Computed values

Formula & Space group & System & Method & d_min(H-Ru) [Å] \\
\hline
Ru & P63/mmc & Ti-H pair (Ti on Ru's site and interstitial H), 96-site supercell, 4.28 Å apart, sharing 1 host neighbour, H beside 6 Ru & r²SCAN & 1.92 \\